ZnAu2O4 [I41/a] by DFT-r2SCAN => D_calc 10.4 g/cm3